Computed values

When Al2P4S13 [P-1] is calculated with r2SCAN + SOC, the valence spin splitting is 0.00 meV, the valence spin splitting coefficient α is 0.00 eV Å, the conduction spin splitting is 0.00 meV and the conduction spin splitting coefficient α is 0.00 eV Å.
We ran r2SCAN+rVV10 on TlBaTaSe4 [P2_1/m] and found that its mean Bader charge (Tl) is 0.64 e, its mean Bader charge (Ba) is 1.47 e, its mean Bader charge (Ta) is 1.79 e and its mean Bader charge (Se) is -0.97 e.
We ran r²SCAN on Ag7Zn5In [Imm2] and found that its states at the Fermi level per eV per atom of its element (Ag 4d) is 0.038, its states at the Fermi level per eV per atom of its element (Zn 3d) is 0.005, its states at the Fermi level per eV per atom of its element (In 5s) is 0.087 and its states at the Fermi level per eV per atom of its element (In 5p) is 0.58.
We ran r²SCAN on SrNi2Bi2 [P2_1/m] and found that its mean Bader charge (Sr) is 1.39 e, its mean Bader charge (Ni) is -0.35 e and its mean Bader charge (Bi) is -0.35 e.
We ran r2SCAN+rVV10 on C8H34Co4N4O18P6 [P-1] and found that its bulk modulus is 20 GPa.
We ran HSE on Tl3Nd2ErSe6 [C2/m] (remark: 4f levels left out) and found that its calculated band gap is 1.65 eV.
We ran r²SCAN on Sr2Pt3Cu [R-3m] and found that its mean Bader charge (Sr) is 1.34 e, its mean Bader charge (Pt) is -0.90 e and its mean Bader charge (Cu) is 0.02 e.
We ran r2SCAN+rVV10 on C15H12N2OS [P-1] and found that its hole mass (at 17° from a) is 3.4 m_e, its hole mass (at 22° from the normal to the ab plane) is 6.8 m_e and its hole mass (at 15° from b) is 9.3 m_e.
When BaAuGa2Ge [I-4m2] is calculated with r²SCAN, the calculated band gap is 0.00 eV.
We ran r²SCAN on Zr3Cu4Si4 [Immm] and found that its electrons per atom (filled shells, Zr 4d) is 3.3, its band centre from the Fermi level (filled shells, Zr 4d) is -2.81 eV, its electrons per atom (filled shells, Cu 3d) is 9.7, its band centre from the Fermi level (filled shells, Cu 3d) is -4.22 eV, its electrons per atom (filled shells, Si 3p) is 3.2 and its band centre from the Fermi level (filled shells, Si 3p) is -3.96 eV.
We ran r2SCAN+rVV10 on Cs3CdBr5 [I4/mcm] and found that its gap slope with pressure is 53.0 meV/GPa, its calculated gap slope with log volume is -0.72 eV, its calculated least direct gap slope with log volume is -0.71 eV and its hydrostatic bulk modulus is 13.5 GPa.
When Zr2Ni2Sn [P4_2/mnm] is calculated with r²SCAN, the field gradient Vzz (Ni) is -2.46 ×10²¹ V/m², the field gradient's asymmetry (Ni) is 0.01, the quadrupole coupling size (Ni) is 9.63 MHz, the highest NQR line (Ni) is 4.81 MHz, the field gradient Vzz (Sn) is 11.8 ×10²¹ V/m² and the field gradient's asymmetry (Sn) is 0.00.
We ran r²SCAN on the 99Ru Mössbauer spectrum of Hf2V3Ru [R-3m] and found that its isomer shift against Ru metal (Ru) is 0.34 mm/s, its quadrupole coupling (Ru) is 0.50 mm/s, its field gradient Vzz (Ru) is 6.41 ×10²¹ V/m² and its field gradient's asymmetry (Ru) is 0.00.
We ran r2SCAN+rVV10 on CdSe (cadmium(II) selenide) [P4_2/mnm] and found that its distance to the next valence band is 0.00 eV.
We ran r²SCAN on the 99Ru Mössbauer spectrum of RuCuZn [P4/nmm] and found that its isomer shift against Ru metal (Ru) is -0.10 mm/s and its quadrupole coupling (Ru) is -0.01 mm/s.
When Sc3AsSe2 [Immm] is calculated with r²SCAN, the interband ε2 (3 eV) is 5.6 and the interband ε2 (5 eV) is 8.8.